Q: What does SevenNet-0+D3(BJ) (machine-learned potential) give for BiSbSe3 (R3m) (R3m order with 50% unlike pairs)?
A: The E$_{rel}$ (reference: R3m ordering, 33% unlike pairs) is -4.223 meV/atom.